DFT results

InAuZrCl$_{6}$ [P3m1, trigonal] by WC (remark: doubtful: it includes the strain energy of another functional's geometry) → formation energy referenced to the P-3m1 phases of In$_{2}$ZrCl$_{6}$ and Au$_{2}$ZrCl$_{6}$ -1.513 meV/atom